Compound	Space group	Functional	Result
CsBi2BS5	P21/m	r2SCAN+rVV10	calculated band gap Eg 1.56 eV
La2CrVO6	P21/c	r2SCAN+rVV10	average volume per atom 11.8 Å³ per atom